ZrSi2 (Cmcm), Co on Zr's site by r2SCAN => Co Bader charge -0.63 e, μ(Co) 0 μB, defect relaxation volume -6.1 Å^3, minimum Co-Si distance 2.17 Å
an extra Co atom in amorphous silicon oxycarbide with 9% C and no H, charge -1, mean over cells' lowest sites by r2SCAN (remark: the glass is a bond-switching model) => q_Bader(Co) 0.46 e, total magnetisation 2 μB
bare Co(0001), surface Co atom (bonded to 9 Co, and to 2 C of the adsorbate; 0.3 Å above the adsorbate-free surface's top heavy atom) beside the adsorbed product of the step W(CO)5* → W(CO)4* + CO* (earlier: W(CO)6 dissociates at its bond to CO), coverage 1.19 per nm² by r2SCAN on r2SCAN+rVV10 geometries (remark: the product may have lower forms) => ground-state Bader charge of Co 0.14 e, net Bader charge of the core-ionized cobalt atom, core-hole charge included 0.08 e, ground-state μ_spin(Co) 0.78 μB, μ_spin(Co) with the core hole 0.11 μB
tantalum (Ta) (Im-3m), Co_Ta at the (112) CTB, after sliding sideways from the ideal structure by r2SCAN => net atomic charge of Co from Bader analysis, site nearest the fault plane -0.82 e, dNN(Co), site closest to fault plane 2.696 Å, cobalt Bader net charge away from the fault (bulk-like site) -0.82 e, shortest bond length of Co in the bulk-like region away from the fault 2.779 Å, ΔV_rel at a site remote from the fault plane -6.9 Å^3